First-principles data

CaP4Si2Sr (I-4) by r2SCAN → strongest infrared line 499 cm-1, strongest infrared line's intensity 1686 km/mol, total infrared intensity 4387 km/mol, highest polar longitudinal frequency 534 cm-1
N3OTi4 (Pm-3m), evaluated at temperature T = 300 K by r2SCAN → median free path (heat carriers) 220 nm, median speed (heat carriers) 4.7 km/s, median lifetime (heat carriers) 39 ps
Sr2ZnAs2 (Cmc21), at 300 K by r2SCAN+rVV10 → frequency below which heat is carried (50%) 42 cm-1, frequency below which heat is carried (90%) 125 cm-1
CdMg2O3 (Cc), valence-band holes by HSE06 + SOC → Seebeck coefficient at 900 K (doping 1e+18 per cm³) 846 μV/K, Seebeck coefficient at 900 K (doping 1e+19 per cm³) 648 μV/K, Seebeck coefficient at 900 K (doping 1e+20 per cm³) 450 μV/K, Seebeck coefficient at 900 K (doping 1e+21 per cm³) 254 μV/K